Simulation summary

| Compound | Theory | dTS(ad–Ir), shortest, lowest-barrier hop [Å] | Δz from the clean surface's topmost atom, at the saddle point of the hop with the lowest activation energy [Å] | net Bader charge at the saddle point of the lowest-energy hopping path [e] | Magnitude of the adatom's Hirshfeld spin moment at the transition state of the lowest-barrier hop [μ_B] |
|---|---|---|---|---|---|
| In_1 on Ir(100) | r2SCAN+rVV10 | 2.70 | 2.33 | 0.57 | 0.00 |